| Formula | Space group | System | Functional | Result |
|---|---|---|---|---|
| Cu3TiS4 | I-42m | - | r²SCAN+rVV10 | magnetic moment 0.11 μB/atom |
| fcc La | Fm-3m | (111) surface | RPBE | RPBE-calculated hydrogen adsorption energy ΔE_H* -0.68 eV; E_ads of OH (RPBE) -1.88 eV; RPBE adsorption energy difference ΔE_H − ΔE_OH 1.20 eV |
| chalcopyrite magnesium germanium diarsenide | - | iron on the germanium site (Fe_Ge) | r²SCAN, against HSE06's band edges | acceptor level position above Ev 0.39 eV; deepest defect level measured from the nearest band edge 0.39 eV |
| SrAg2Ga | Pnma | - | DFT-r2SCAN | ρ 6.85 g cm⁻³; formation energy with respect to competing phases 49 meV/atom; cohesive energy 2.90 eV per atom; total DOS at the Fermi energy 0.32 per eV per atom |